IGZO (P2/m, No. 10), complex of nitrogen incorporated on the oxygen sublattice and a zinc-on-gallium antisite defect, Ga and Zn ordered in rows, charge +3, spin 1/2, on the O site with 1 Ga and 3 In at a mean 2.15 Å, about C1 symmetry, nucleus: Zn with 4 O at 1.88 to 2.07 Å, part of the defect, 2.74 Å from the atom with the most spin by hybrid DFT (HSE06) -> quadrupole coupling constant of ⁶⁷Zn -30.3 MHz, EFG asymmetry parameter η 0.46, Voronoi spin population of the atom 0.003 electrons, Ns↑ − Ns↓ in the atom's PAW sphere 0.001 electrons, d-orbital spin population in the atom's PAW sphere 0.002 electrons
wurtzite ZnO (P63mc), Al on Zn's site next to a vacancy of Zn, charge 0, spin 1/2, about C1 symmetry, nucleus: Zn with 4 O at 1.93 to 2.00 Å, 2.0 Å from the atom with the most spin by DD-PBE0 on HSE06 geometries -> quadrupole coupling constant of ⁶⁷Zn 17.7 MHz, Voronoi spin population of the atom 0.005 electrons
diamond cubic Si (Fd-3m), Ge on Si's site next to Zn on Si's site, charge -1, spin 1/2, about Cs symmetry, nucleus: Zn with 3 Si at 2.35 Å and 1 Ge at 2.55 Å, part of the defect, 2.55 Å from the atom with the most spin by hybrid DFT (HSE06) (remark: sensitive to the k-mesh) -> quadrupole coupling constant of ⁶⁷Zn 39.2 MHz, EFG asymmetry parameter η 0.02, Voronoi spin population of the atom 0.125 electrons, Ns↑ − Ns↓ in the atom's PAW sphere -0.001 electrons, l = 1 component of the spin population in the atom's PAW sphere 0.053 electrons, d-orbital spin population in the atom's PAW sphere 0.010 electrons